Computed values

With r2SCAN meta-GGA, we obtain for monoclinic Sc5YN6 (#10) a lowest zone-centre optic mode frequency (negative when imaginary) of 160.0 cm-1.

With r2SCAN meta-GGA, we obtain for rhombohedral Al2O3 (#148) a lowest zone-centre optic mode frequency (negative when imaginary) of 286.8 cm-1, a lattice thermal conductivity at 300 K, averaged over x, y and z of 25.11 W m⁻¹ K⁻¹, a κph(300 K) perpendicular to the c axis of 27.58 W m⁻¹ K⁻¹, a κL along the c axis at 300 K of 20.17 W m⁻¹ K⁻¹ and an isotropic average of the lattice thermal conductivity tensor at 300 K in the absence of isotopic disorder of 25.13 W m⁻¹ K⁻¹. Experimentally, Al2O3 (corundum, R-3c) has a thermal conductivity of 0.3 W/(cm K) (in the basal plane, 298 K). Experimentally, Al2O3 (sapphire (α), R-3c) has a thermal conductivity of 30 W/(m K) (300 K). Experimentally, Al2O3 (sapphire, R-3c) has a thermal conductivity of 40 W/(m K) (single crystal, along c, 298 K).

Calculations on ScGe2 (Cmcm) (+2% biaxial strain in the (001) plane, other dimensions held) with DFT (PBEsol) yield a lowest zone-centre optic mode frequency (negative when imaginary) of 79.21 cm-1.

With r2SCAN meta-GGA, we obtain for orthorhombic Cd4ZnS4Te (#44) a lowest zone-centre optic mode frequency (negative when imaginary) of 29.27 cm-1.

With r2SCAN meta-GGA, we obtain for Sr2Ag3In (Cm) a lowest zone-centre optic mode frequency (negative when imaginary) of 61.42 cm-1.

With PET-OMat-S (machine-learned potential), we obtain for orthorhombic CoNiAgCu (#25) a lowest zone-centre optic mode frequency (negative when imaginary) of 92.89 cm-1.

Calculations on V2TiSiC4 (P3m1) (+2.25% uniaxial strain along [0001]) with MACE-MPA-0 (machine-learned potential) yield a lowest zone-centre optic mode frequency (negative when imaginary) of 90.98 cm-1.

With PET-MAD-S 1.6 (machine-learned potential), we obtain for orthorhombic Cd4ZnTe5 (#44) a lowest zone-centre optic mode frequency (negative when imaginary) of 27.97 cm-1, a lattice thermal conductivity at 300 K, averaged over x, y and z of 4.107 W m⁻¹ K⁻¹ and an isotropic average of the lattice thermal conductivity tensor at 300 K in the absence of isotopic disorder of 4.160 W m⁻¹ K⁻¹.